Simulation summary

## the gas-phase reaction WCl6 → WCl5 + Cl
a collision-limit estimate on r2SCAN-D4//PBE0-D3(BJ) results
remark: not checked against measurements; spin-orbit coupling is treated only roughly
log10 of the upper-bound first-order rate constant (s⁻¹) in the high-pressure limit at 200 °C: -8.6
log10 of the upper-bound first-order rate constant (s⁻¹) in the high-pressure limit at 300 °C: -4.0
log10 of the upper-bound first-order rate constant (s⁻¹) in the high-pressure limit at 400 °C: -0.8